Calculated properties

- SnPtS₂Se₂ (C2/m), 2D form, 1 layer thick: PET-OMat-S+D3(BJ) (machine-learned potential) cleaving energy 0.4 J/m²